compound, symmetry, system, functional, remark, result
Sc3In3AlGaN8, "P2/m, #10", -, DFT-PBEsol, -, volume 11.2 Å³/atom
MgHg3SSe2Te, Cm, -1.2% biaxial strain in the (100) plane, DFT-PBEsol, -, volume 28.2 Å³/atom
YScInN3, "P3m1, #156", -, SG4, doubtful, hole mass (harmonic mean over directions) 0.413 m_e
Mg2Zn3STe4, R3m, -, HISS, -, electron effective mass 0.24 m_e
sphalerite ZnTe, -, +1.2% uniaxial strain along [110], DFT-r2SCAN, -, "energy relative to the unstrained cell 0.788 meV/atom; uniaxial stress, positive in tension 0.784 GPa"
Fe4Ir, I4/m, -, HISS, -, calculated band gap 0.00 eV
Pt3Pd2Cu, P-3m1, -, DFT-PBEsol, -, volume 14.3 Å³/atom
CdHg2In3Sb3S3, Cm, -, r²SCAN+rVV10, -, volume 30.3 Å³/atom